PBE0-D3(BJ) run on gas-phase reaction Ge(CH2SiMe3)Cl3 → GeCl3 + CH2SiMe3 finished: Ge-C distance to the leaving ligand in the reactant = 1.913 Å, total Wiberg-Mayer bond order to the leaving ligand = 0.91, relaxed force constant of the bond that breaks = 271 N/m, Bader charge on the leaving ligand in the reactant = -0.22 e, electronic dissociation energy to unrelaxed fragments = 373 kJ/mol
optB88-vdW//rev-vdW-DF2 run on reaction Co(Me-amd)2(g) + Si2H6(g) → CoSi2(s) + HMe-amd(g) + CH3NCNCH3(g) + 1/2 C2H4(g) + 3 H2(g), HMe-amd: N,N'-dimethylacetamidine, Me-amd: N,N'-dimethylacetamidinate (remark: this method missed its lab check, putting depositions too far uphill) finished: electronic reaction energy = -1.11 eV, reaction free energy with each gas at 1 bar (200 °C) = -3.18 eV, reaction free energy with each gas at 1 bar (300 °C) = -3.58 eV, reaction free energy with each gas at 1 bar (400 °C) = -3.98 eV
r2SCAN run on non-crystalline In–Ga–Zn oxide with [In]:[Ga]:[Zn] = 1:4:1, Ga atom (neighbours O at 1.91, 1.91, 1.94, 1.98 and 2.00 Å; nearest metal Ga at 2.91 Å; 4.72 Å from the defect) at an O vacancy (charge +1; the missing O was bonded to 3 Ga; nearest metals Ga at 1.8 Å, Ga at 2.0 Å, Ga at 2.2 Å, Ga at 3.1 Å and Zn at 3.1 Å) (remark: not checked against measurements; a learned potential made the glass; it may ionize in a larger cell; this method's Ga and In couplings were 30 to 70% too small in two measured radicals; the isotropic part lacks core polarization; this form is never the stable one in HSE06) finished: isotropic ⁶⁹Ga hyperfine coupling = 173 MHz, principal ⁶⁹Ga hyperfine value (smallest in size) = 169 MHz, principal ⁶⁹Ga hyperfine value (middle in size) = 170 MHz, principal ⁶⁹Ga hyperfine value (largest in size) = 180 MHz
transition-state theory on HSE06-D3(BJ)//r²SCAN+rVV10 run on a-SiO₂ with a surface OH coverage of 4.1 per nm², tetrakis(tert-butoxo)hafnium adsorbed on a full inhibitor layer of butylphosphonic acid (bound by BuPO3H2 + OH* → PC4H10O3* + H2O; 3.4 per nm²), supercell area of 1.45 nm² (remark: not checked against measurements; crowded by its periodic images; one patch of a glass that a learned potential made; the slab has a lower form; with estimated vibrations) finished: Arrhenius activation energy of molecular desorption (250 °C) = 0.87 eV, log10 of the rate constant of molecular desorption in s⁻¹ (150 °C) = 10.4, log10 of the rate constant of molecular desorption in s⁻¹ (250 °C) = 12.4
HSE06 on r²SCAN+rVV10 geometries run on 3-layer stack of BN in Ab Bc Cb stacking, stacking notation starts at the bottom, capitals mark anions (remark: not checked against measurements) finished: theoretical band gap = 5.58 eV
binary-encounter-Bethe (BEB) theory on Hartree-Fock orbitals with an ωB97M-V threshold run on gaseous c-C5F8, name: octafluorocyclopentene finished: peak total electron-impact ionization cross section = 13.5 Å²
HSE06 run on bixbyite In₂O₃, In-site Sn, 8a site, CN = 6 (O), d_avg = 2.18 Å (remark: a further charge may be stable; this method missed its lab check) finished: highest stable charge = 1 e, lowest stable charge = 0.00 e
r²SCAN+rVV10//rev-vdW-DF2 run on CH₃CH(CH₃)O transfer from adsorbed Al(CH₃CH(CH₃)O) to the Al-terminated Al₃Ti(110) surface leaving an adsorbed Al atom (remark: the same calculation in rev-vdW-DF2 missed its lab check; may include the slab's own magnetism) finished: activation barrier from the adsorbed reactant = 0.53 eV
CCSD(T)//ωB97X-D3(BJ) run on gas-phase dissociative ionization e⁻ + Au(PMe3) → Au + PMe3⁺ + 2 e⁻ (remark: not checked against measurements) finished: thermochemical threshold energy at 0 K = 9.24 eV
harmonic transition-state theory on r²SCAN+rVV10//rev-vdW-DF2 run on loss of one F atom from adsorbed Ti(NH₃)F₄ to the N/Ti-terminated TiN(100) surface, leaving Ti(NH₃)F₃* and F* (remark: the same calculation in rev-vdW-DF2 missed its lab check on barriers) finished: log10 of the forward rate constant in s⁻¹ (200 °C) = -5.2, log10 of the forward rate constant in s⁻¹ (300 °C) = -2.3, log10 of the forward rate constant in s⁻¹ (400 °C) = -0.2
r²SCAN + defect scattering theory run on TiSi₂ (No. 70), Si-site Co, axes labelled so that c > b > a (remark: not checked against measurements; it's magnetic in only some functionals) finished: residual resistivity in the dilute limit (averaged over directions) = 20.2 μΩ cm per at.%, residual resistivity in the dilute limit (along a) = 20.3 μΩ cm per at.%, residual resistivity in the dilute limit (along b) = 18.2 μΩ cm per at.%, residual resistivity in the dilute limit (along c) = 22.2 μΩ cm per at.%
HSE06 on r²SCAN geometries run on InGaZnO₄ (amorphous, low density, 4.75 g/cm³), O atom (neighbours Ga at 1.86 Å (which has 3 O), Zn at 2.01 Å (4 O), In at 2.22 Å (5 O); 3.04 Å from the defect) at an O vacancy (charge +1; the missing O was bonded to 2 In and 1 Ga; nearest metals Ga at 1.8 Å, In at 2.3 Å, In at 2.6 Å, Zn at 2.7 Å and Ga at 3.1 Å) (remark: a learned potential made the glass; this form is never the stable one in HSE06) finished: net s spin on the atom (in its PAW sphere) = 0.005 electrons, net p spin on the atom (in its PAW sphere) = 0.064 electrons